| crystal | symmetry | system | functional | ionization potential [eV] |
|---|---|---|---|---|
| Cu2MgSnS4(010) surface | Pmn2_1, orthorhombic | - | r2SCAN+rVV10 | 5.30 |
| FeN | F-43m | (110) surface | DFT (r2SCAN) | 4.37 |
| K2NiF4-type Ca2GeO4(001) surface | I4/mmm, tetragonal | - | DFT (r2SCAN) | 4.67 |
| MnHfO3(0001) surface | R-3, rhombohedral | - | DFT (r2SCAN) | 4.45 |
| MnVF4(100) surface | Cmmm, orthorhombic | - | r2SCAN+U | 4.53 |
| MgAlH5(10-2) surface | P2_1/c, monoclinic | - | DFT (r2SCAN) | 5.49 |
| CaPdF4(100) surface | I4/mcm, tetragonal | - | DFT (r2SCAN) | 6.94 |
| Sc2Be3C3(0001) surface | P6_3/mmc, hexagonal | - | r2SCAN+rVV10 | 3.43 |
| Mg2SiO4(201) surface | Cmmm, orthorhombic | - | DFT (r2SCAN) | 5.94 |
| NaCuHfS3(010) surface | Cmcm, orthorhombic | - | DFT (r2SCAN) | 3.00 |
| BeBrCl | Cmc21 | (010) surface | r2SCAN+rVV10 | 7.72 |
| LiFeP2O7 | P-1 | (011) surface | r2SCAN+U | 8.24 |